Simulation summary

perovskite SrTiO3 with 1 Hf for Ti in 4 formula units, (001) film clamped to the lattice of SrVO3, space group P4 / PBEsol (remark: not checked against measurements; for one orientation of the dopants) / strain energy relative to the stress-free cell: 87.8 meV per formula unit / mean in-plane stress (positive if tensile): -8.8 GPa / imposed biaxial strain (positive if tensile): -3.33 %
c-Si, In substitutional (In_Si), μi = μi(pure element) for every species / r2SCAN with HSE06 band edges (remark: not checked against measurements) / formation energy with Fermi level in mid gap: 1.44 eV / most stable charge with Fermi level in mid gap: -1 e
the reaction MoCp(CO)2(NO)(g) + 2 O2(g) → Mo(s) + 7 CO(g) + 5/2 H2(g) + 1/2 N2(g) / ωB97M-V with measured sublimation enthalpies (remark: this method missed its lab check) / reaction enthalpy at 298 K: -6.21 eV
HfO2:Lu,Nb (12.5 and 12.5 cat%, respectively) in the monoclinic P21/c phase, zero external stress, random alloy modelled by one Hf24Lu4Nb4O64 SQS / PBEsol / mean static permittivity (at fixed strain): 19.9 / lowest principal static permittivity (at fixed strain): 16.0 / middle principal static permittivity (at fixed strain): 20.6 / highest principal static permittivity (at fixed strain): 23.0